Computed values

Calculations on the initial uptake of tetrakis(dimethylamido)hafnium after the inhibitor butyl(dimethylamino)dimethylsilane (100 Pa; a layer with a one-molecule gap in each cell wherever it stays) on bare W(110) versus amorphous Si3N4 with 4.3 NH2 and 4.3 NH per nm² (precursor at 10 Pa) with transition-state theory on r²SCAN+rVV10 (no better than guessing on published processes) (remark: this method missed its lab check on sticking probabilities; first steps on ideal surfaces, not a film's selectivity; one patch of a glass that a learned potential made; the slab has a lower form; this approach missed its lab check on selectivity; uptake on W(110) is rough) yield a log10 of the uptake rate on W(110) over that on Si3N4 (150 °C) of -2.8.